r²SCAN+rVV10 gives C18H17FO4 (P-1) a fluorine 2p occupation number per atom of 5.2 and a VBM-referenced center of mass of the occupied F 2p partial DOS of -6.65 eV. r2SCAN gives AlGa3Zn2 (P2_1/m) a zinc 3d occupation number per atom of 9.9, an occupied Zn 3d band center relative to the Fermi level of -7.88 eV, a gallium 4s occupation number per atom of 1.2, an occupied Ga 4s band center relative to the Fermi level of -6.39 eV, a gallium 4p occupation number per atom of 2.4 and an occupied Ga 4p band center relative to the Fermi level of -3.77 eV. r2SCAN predicts that CoTaSi (P2_1/m) has a tantalum 5d occupation number per atom of 4.2, an occupied Ta 5d band center relative to the Fermi level of -3.16 eV, a cobalt 3d occupation number per atom of 8.0, an occupied Co 3d band center relative to the Fermi level of -2.16 eV, a silicon 3p occupation number per atom of 3.0 and an occupied Si 3p band center relative to the Fermi level of -4.35 eV. r2SCAN predicts that AlMgBa2 (Cmcm) has a barium 5p occupation number per atom of 6.0, an occupied Ba 5p band center relative to the Fermi level of -14.33 eV, an aluminum 3p occupation number per atom of 3.5 and an occupied Al 3p band center relative to the Fermi level of -1.13 eV. r²SCAN+rVV10 predicts that Sr3Pd2Bi4 (C2/m) has a palladium 4d occupation number per atom of 9.5, an occupied Pd 4d band center relative to the Fermi level of -2.87 eV, a bismuth 6s occupation number per atom of 1.8, an occupied Bi 6s band center relative to the Fermi level of -11.06 eV, a bismuth 6p occupation number per atom of 3.9 and an occupied Bi 6p band center relative to the Fermi level of -2.56 eV. r²SCAN+rVV10 predicts that Tl2SeBr4Cl2 (I4/mmm) has a chlorine 3p occupation number per atom of 5.4 and a VBM-referenced center of mass of the occupied Cl 3p partial DOS of -1.86 eV. r²SCAN+rVV10 predicts that Ga2GeBr8 (C2/m) has a gallium 4s occupation number per atom of 1.0, a VBM-referenced center of mass of the occupied Ga 4s partial DOS of -7.60 eV, a gallium 4p occupation number per atom of 1.6, a germanium 4s occupation number per atom of 2.0, a VBM-referenced center of mass of the occupied Ge 4s partial DOS of -5.99 eV and a germanium 4p occupation number per atom of 1.6. r²SCAN+rVV10 gives Rb4Ag2BiAs (Amm2) a rubidium 4p occupation number per atom of 6.0, a VBM-referenced center of mass of the occupied Rb 4p partial DOS of -11.99 eV, a silver 4d occupation number per atom of 9.9, a VBM-referenced center of mass of the occupied Ag 4d partial DOS of -3.87 eV, a bismuth 6s occupation number per atom of 1.8 and a VBM-referenced center of mass of the occupied Bi 6s partial DOS of -9.65 eV. r2SCAN gives AlRuVTa (F-43m) an aluminum 3p occupation number per atom of 2.4 and an occupied Al 3p band center relative to the Fermi level of -3.46 eV. r2SCAN predicts that K3Ag2O4 (Cmcm) has a potassium 3p occupation number per atom of 5.9, a VBM-referenced center of mass of the occupied K 3p partial DOS of -13.38 eV, a silver 4d occupation number per atom of 9.2, a VBM-referenced center of mass of the occupied Ag 4d partial DOS of -4.59 eV, an oxygen 2p occupation number per atom of 5.1 and a VBM-referenced center of mass of the occupied O 2p partial DOS of -2.60 eV. r2SCAN predicts that Ga2Pd2MgY (P-3m1) has an yttrium 4d occupation number per atom of 1.9, an occupied Y 4d band center relative to the Fermi level of -2.35 eV, a palladium 4d occupation number per atom of 9.3, an occupied Pd 4d band center relative to the Fermi level of -3.51 eV, a gallium 4s occupation number per atom of 1.3 and an occupied Ga 4s band center relative to the Fermi level of -6.69 eV. r²SCAN+rVV10 predicts that InZn2NaCl6 (C2/c) has a zinc 3d occupation number per atom of 10, a VBM-referenced center of mass of the occupied Zn 3d partial DOS of -6.47 eV, an indium 5s occupation number per atom of 1.9, a VBM-referenced center of mass of the occupied In 5s partial DOS of -1.80 eV, an indium 5p occupation number per atom of 0.8 and a chlorine 3p occupation number per atom of 5.6. r²SCAN+U gives Mn7EuO12 (Im-3) a europium 5d occupation number per atom of 1.0, an occupied Eu 5d band center relative to the Fermi level of -4.78 eV, a europium 4f occupation number per atom of 6.6, an occupied Eu 4f band center relative to the Fermi level of -0.76 eV, a manganese 3d occupation number per atom of 4.9 and an occupied Mn 3d band center relative to the Fermi level of -4.73 eV. r2SCAN predicts that Sc2GaAl3 (Fmmm) has an aluminum 3p occupation number per atom of 2.3 and an occupied Al 3p band center relative to the Fermi level of -3.34 eV. r2SCAN predicts that USnO (P4/nmm) has a tin 5p occupation number per atom of 2.6, an occupied Sn 5p band center relative to the Fermi level of -2.58 eV, an oxygen 2p occupation number per atom of 4.6 and an occupied O 2p band center relative to the Fermi level of -6.08 eV. r2SCAN gives CuAg12In3 (P4/mmm) an indium 5p occupation number per atom of 2.6 and an occupied In 5p band center relative to the Fermi level of -3.38 eV. r²SCAN+U gives spiroffite-type Co2Te3O8 an oxygen 2p occupation number per atom of 5.1 and a VBM-referenced center of mass of the occupied O 2p partial DOS of -3.34 eV. r2SCAN predicts that AlAuTi2 (P4/mmm) has a titanium 3d occupation number per atom of 2.9, an occupied Ti 3d band center relative to the Fermi level of -1.61 eV, a gold 5d occupation number per atom of 9.5, an occupied Au 5d band center relative to the Fermi level of -5.51 eV, an aluminum 3p occupation number per atom of 2.6 and an occupied Al 3p band center relative to the Fermi level of -3.07 eV. r²SCAN+U predicts that MgMo2O10P2 (P-1) has a molybdenum 4d occupation number per atom of 3.7, a VBM-referenced center of mass of the occupied Mo 4d partial DOS of -3.63 eV, a phosphorus 3p occupation number per atom of 1.0, a VBM-referenced center of mass of the occupied P 3p partial DOS of -6.45 eV, an oxygen 2p occupation number per atom of 5.0 and a VBM-referenced center of mass of the occupied O 2p partial DOS of -4.07 eV. r2SCAN predicts that Co6Mn5Ge (Immm) has a germanium 4p occupation number per atom of 3.3 and an occupied Ge 4p band center relative to the Fermi level of -4.42 eV. r2SCAN predicts that BaGeN (C2/m) has a nitrogen 2p occupation number per atom of 3.6 and an occupied N 2p band center relative to the Fermi level of -5.82 eV. r2SCAN gives Rh2PtZn3 (P-3m1) a rhodium 4d occupation number per atom of 8.7, an occupied Rh 4d band center relative to the Fermi level of -1.99 eV, a platinum 5d occupation number per atom of 9.3, an occupied Pt 5d band center relative to the Fermi level of -3.27 eV, a zinc 3d occupation number per atom of 10 and an occupied Zn 3d band center relative to the Fermi level of -6.90 eV. r2SCAN predicts that HfNbMoZn (P4mm) has a hafnium 5d occupation number per atom of 3.2, an occupied Hf 5d band center relative to the Fermi level of -1.94 eV, a niobium 4d occupation number per atom of 4.4, an occupied Nb 4d band center relative to the Fermi level of -1.99 eV, a molybdenum 4d occupation number per atom of 5.4 and an occupied Mo 4d band center relative to the Fermi level of -1.92 eV. r²SCAN+rVV10 predicts that C10H10Br2Cu2N2 (P-1) has a nitrogen 2p occupation number per atom of 3.3, a VBM-referenced center of mass of the occupied N 2p partial DOS of -6.06 eV, a hydrogen 1s occupation number per atom of 0.6, a VBM-referenced center of mass of the occupied H 1s partial DOS of -6.42 eV, a copper 3d occupation number per atom of 9.8 and a VBM-referenced center of mass of the occupied Cu 3d partial DOS of -1.22 eV.